Simulation summary

(110) Ge2 Si2 Ti1 V1 surface in F222, No. 22, 4.2-Å-thick slab by PET-MAD-S 1.6 (machine-learned potential) → surface formation energy 1.32 J m-2
(111) Ru surface in Fm3̄m, No. 225, 13.0-Å-thick slab by MS2 (remark: doubtful: it includes the strain energy of another functional's geometry) → surface formation energy 2.77 J m-2